DFT results

MgPtIn4 (space group I4/mcm), (100) surface, 3.4 Å film by GGA-PBEsol (remark: doubtful) → N(E) within ~0.2 eV of E_F 0.464 states/eV per atom
Ag2SnSeTe2 (space group Cmc2_1, No. 36) by HISS+SOC → theoretical band gap 0.73 eV